First-principles data

Calculations on monoclinic Si₂GeN₄ (P2₁/m) with PBEsol yield an average electron effective mass of 0.43 m0.
With LDA, we obtain for Ge2SiN4 (Imma) an average electron effective mass of 0.38 m0.
Calculations on monoclinic GeSi₅ (P2/m) (1 GPa) with LDA (remark: doubtful) yield an average electron effective mass of 0.26 m0.
With r²SCAN, we obtain for B2O3 (R-3c) an average electron effective mass of 0.69 m0.
With mBJ, we obtain for tetragonal Sc₂AsPO₈ (I4̄m2) an average electron effective mass of 0.91 m0.
Calculations on orthorhombic Si₂As₂O (Cmc2₁) (constrained to the Si₂P₂O lattice) with PBE yield an average electron effective mass of 0.31 m0.
Calculations on orthorhombic ordered W₀.₅Mo₀.₅O₃ (Cmm2) with PBEsol (remark: doubtful) yield an average electron effective mass of 0.39 m0.
Calculations on monoclinic ordered Ge₀.₅Si₂.₅N₄ (Pm) with AM05 (remark: doubtful) yield an average electron effective mass of 0.53 m0.
With r²SCAN, we obtain for tetragonal calcium titanate (remark: doubtful) an average electron effective mass of 0.88 m0.
Calculations on h-boron nitride (P6₃/mmc) (+2% biaxial strain parallel to (0001), zero out-of-plane strain) with rev-vdW-DF2 yield an average electron effective mass of 0.52 m0.
Calculations on a sheet of CdTeMoO₆ with r²SCAN yield an average electron effective mass of 1.09 m0.
With PBE, we obtain for rocksalt sodium iodide (+1% biaxial strain parallel to (111), zero out-of-plane strain) an average electron effective mass of 0.28 m0.
Calculations on orthorhombic ZrGe₃O₈ (C222) (-2% (100) biaxial strain) with PBE yield an average electron effective mass of 0.37 m0.
Calculations on monoclinic ordered Ga₀.₂₅Al₀.₇₅N (Cm) (-1% (001) biaxial strain) with PBE+D3 yield an average electron effective mass of 0.32 m0.
With PBE, we obtain for rhombohedral silver tantalum niobium oxide Ag₂TaNbO₆ (R3) (+1.2% (0001) biaxial strain) an average electron effective mass of 0.68 m0.
With PBEsol, we obtain for rhombohedral ordered GeTe₀.₅Se₀.₅ (R3m) an average electron effective mass of 0.33 m0.
With PBE, we obtain for Zn2GaAl3O8 (Cm) (-0.75% biaxial strain in the (001) plane) an average electron effective mass of 0.30 m0.
Calculations on orthorhombic hafnium silicate (Imm2) (constrained to the GeSiO₄ lattice) with PBEsol yield an average electron effective mass of 0.65 m0.
With LDA, we obtain for tetragonal WSO₆ (P4mm) an average electron effective mass of 1.78 m0.
With r²SCAN, we obtain for tetragonal ordered MgTe₀.₅S₀.₅ (P4̄m2) an average electron effective mass of 0.29 m0.
Calculations on a sheet of Ti2SSe3 with PBE (remark: doubtful) yield an average electron effective mass of 0.72 m0.
Measurements on HgTe (phase not stated) find an electron mass of 0.03 m_e (bulk, approximate value). Calculations on HgTe (P3221) with LDA yield an average electron effective mass of 0.29 m0.
With PBEsol, we obtain for cubic Mg₄GeBr₄ (P4̄3m) an average electron effective mass of 0.10 m0.
Calculations on monoclinic ordered Al₀.₅Ga₁.₅O₃ (Cm) (under uniaxial strain of +2% in the [001] direction) with PBE yield an average electron effective mass of 0.26 m0.